Simulation summary

Q: What does optPBE-vdW give for Ta3Cr2Mo4 [P-3m1, #164] (+1.5% [1-100] uniaxial strain)?
A: The electronic DOS in a window of about ±0.2 eV centered on the Fermi energy is 0.614 states/eV per atom.

Q: What does CHGNet 0.3.0 (machine-learned potential) give for MoGeO4 [I41md, #109]?
A: The average volume per atom is 11.0 A^3/atom.

Q: What does HSE03 give for Ba4Sn3Ge9 [Cm] (-0.8% uniaxial strain along [001])?
A: The calculated band gap Eg is 0.00 eV.

Q: What does PBEsol give for Cd2TeSO8 [P-4m2, #115]?
A: The unit-cell edge length a is 6.128 angstrom, the lattice constant c is 8.678 angstrom, the density is 2.611 g/cm3, the mean distance to the closest neighbouring atom is 1.722 angstrom, the shortest center-to-vertex distance in the Cd coordination polyhedron is 2.111 angstrom and the longest Cd bond length in the first coordination shell is 2.133 angstrom.

Q: What does HSEsol give for Hg4ZnSe4Te [Imm2, #44] ((001) plane strained biaxially by +2%)?
A: The calculated band gap Eg is 0.00 eV.

Q: What does PBEsol give for CuAlF6 [P-3] (-2.4% biaxial strain in the (0001) plane, other dimensions held) (remark: doubtful)?
A: The maximum local spin moment is 0.965 Bohr magnetons, the strain energy per atom is 4.535 meV atom⁻¹ and the mean in-plane stress σ∥ (positive = tensile) is -2.195 GPa.

Q: What does PBEsol+DMFT give for Ta2TiSiC4 [P3m1, #156] (ordering with P3m1 symmetry, 30% of pairs unlike)?
A: The largest lasting magnetic moment of any d shell in the paramagnetic regime is 0.091 Bohr magnetons, the maximum short-time (τ = 0) d-shell moment is 1.475 Bohr magnetons and the quasiparticle mass enhancement factor m*/mb is 1.033.

Q: What does LDA give for InSH [Pm, #6] (uniaxially strained by +2% along [001], zero transverse strain)?
A: The conduction-band effective mass is 0.28 m_e.